Simulation summary

| Formula | Space group | Case | Functional | Remark | Result |
|---|---|---|---|---|---|
| AsGa3N2 | P3m1, no. 156 | (10-10)-plane biaxial strain: +2% | HSEsol | doubtful | energy relative to the unstrained cell 9.616 meV/atom |
| beta-tellurium trioxide | - | (0001)-plane biaxial strain: -2% | DFT-r2SCAN | - | energy relative to the unstrained cell 5.249 meV/atom; mean in-plane stress, positive in tension -3.379 GPa |
| RbScGeCl6 | P312 | -1.5% biaxial strain in the (10-10) plane | MACE-MPA-0 (machine-learned potential) | - | energy relative to the unstrained cell 0.794 meV/atom; mean in-plane stress, positive in tension -0.260 GPa |
| 4H-zinc(II) sulfide | - | -0.5% [0001] uniaxial strain | DFT (LDA) | - | energy relative to the unstrained cell 0.259 meV/atom; uniaxial stress, positive in tension -0.666 GPa |
| Cd2Hg2SeS2Te | Pm | +2% uniaxial strain along [010] | Hartree-Fock | - | energy relative to the unstrained cell 2.223 meV/atom; uniaxial stress, positive in tension 1.129 GPa |
| CdMg2O3 | P-3m1, no. 164 | (10-10)-plane biaxial strain: +1.6% | DFT-r2SCAN | - | energy relative to the unstrained cell 5.123 meV/atom; mean in-plane stress, positive in tension 5.009 GPa |
| AgZn2Zr3 | P4/mmm, no. 123 | (001)-plane biaxial strain: -0.8% | PET-MAD-S 1.6 (machine-learned potential) | - | energy relative to the unstrained cell 0.281 meV/atom; mean in-plane stress, positive in tension -0.312 GPa |
| CdAs2 | I4122 | -3% biaxial strain in the (110) plane | DFT-PBEsol | - | energy relative to the unstrained cell 16.27 meV/atom; mean in-plane stress, positive in tension -3.560 GPa |